DFT results

formula  space group  functional  calculated band gap [eV]
Zr₂ScN₃  P3̄m1, trigonal  GGA-PBEsol  0.00